Computed values

* ThTiB4 (Cmmm): PBEsol density of states within about 0.4 eV of the Fermi level 0.332 states/eV per atom
* HfS2, 2D form: HSE03 electron affinity 4.96 eV
* CCr2Ga MAX phase: PET-MAD-S 1.6 (machine-learned potential) volume 10.9 Å³/atom
* (11-20)-oriented As3GaIn2 surface (P3m1, No. 156), t_film = 4.3 Å: r2SCAN electron affinity 3.53 eV
* GeO6Si2 (C2, No. 5), nitrogen incorporated on the oxygen sublattice (site 1 of 3), 16.7% N doping: PBEsol net spin moment of the cell 1 μB, largest spin moment on one atom 0.550 μB
* Ag2Al5 (R-3m), neutral Al vacancy (site 2 of 3), 28-atom cell: r2SCAN density of states within about 0.4 eV of the Fermi level 0.315 states/eV per atom
* InN4Sc2Y (I-4m2, No. 119), neutral vacant scandium site (site 1 of 2), 40-atom supercell at -0.75% equibiaxial strain parallel to (001), pure elements as reservoirs: r2SCAN formation energy 9.28 eV
* (110)-oriented zinc-blende InN surface, t_film = 7.1 Å: LDA electron affinity 5.05 eV [measured: InN (P63mc): electron affinity 5.8 eV]